Simulation summary

At the r2SCAN ΔSCF level, interstitial H in 2H-MoS2 (2H polytype, at the measured lattice, charge -1, atom: S with 1 H at 1.44 Å and 3 Mo at 2.43 to 2.74 Å, 1.4 Å from the defect) (remark: such values missed their lab check, which had only other elements) shows a S 2p core-level shift relative to the perfect crystal of 0.01 eV, an initial-state component of the sulfur 2p XPS chemical shift, referenced to the defect-free host of -0.09 eV and a screening contribution to the S 2p binding-energy shift with respect to the pristine crystal of 0.10 eV.
According to PBEsol ΔSCF on r2SCAN geometries, a Nb-on-W substitution in 2H-WS2 (2H polytype, at the measured lattice, charge -1, atom: S with 2 W at 2.40 Å and 1 Nb at 2.44 Å, 2.4 Å from the defect) (remark: such values missed their lab check, which had only other elements) has a S 2p core-level shift relative to the perfect crystal of -0.74 eV.
At the PBEsol ΔSCF on r2SCAN geometries level, S on O's site next to S on O's site in alpha-quartz SiO2 [P3221] (charge +2, atom: S with 1 S at 2.13 Å and 2 Si at 2.21 to 2.32 Å, part of the defect) (remark: such values missed their lab check, which had only other elements; less sure, as charge may have moved towards the hole) shows a S 2p BE shift referenced to the sulfur-on-oxygen defect with charge 0 of 3.95 eV.